At the LDA level, Ga₂BaSe₂Te₂ (Cccm) shows a mean electron effective mass of 0.29 electron masses.
At the PBEsol level, InSr₃O (Pm3̄m) shows a bulk modulus of 42 GPa.
At the PBEsol level, Mo₇Ta (I4/mmm) (remark: without LO-TO splitting) shows a highest zone-center phonon frequency of 247 cm⁻¹.
According to MS-PBEl, InZr₃ (Pm3̄n) has a formation energy of -0.29 eV per atom.
At the PET-OMat-S (machine-learned potential) level, LuCoIrGe2 (I-4m2) shows a volume of 16.6 Å³ per atom.
At the HSEsol level, BaCsAs (P4/nmm) shows a calculated smallest direct gap of 1.317 eV.
At the r²SCAN+SOC level, In3As2 (P-3m1) shows a density of states within about 0.2 eV of the Fermi level of 0.333 states/eV per atom.
According to r²SCAN+D3(BJ), NbHf₂Se₆ (R3̄) has a formation energy of -1.31 eV per atom.